{"compound": "ordered Si0.5Sn0.5", "space_group": "P4322", "method": "DFT-HSE06", "calculated smallest direct gap [eV]": 0.567}
{"compound": "Sn2AgAuCo", "space_group": "P3m1", "method": "DFT-r2SCAN", "volume [Å³ per atom]": 19.0}
{"compound": "ordered Hg0.2Zn0.8Se0.4Te0.6 (11-20)", "space_group": "R3m", "system": "8.5 Å film", "method": "DFT-r2SCAN", "surface energy [J/m²]": 0.21}
{"compound": "CaCu6Ge2", "space_group": "P4/mmm", "method": "DFT (LDA)", "density of states within about 0.4 eV of the Fermi level [states/eV per atom]": 0.308}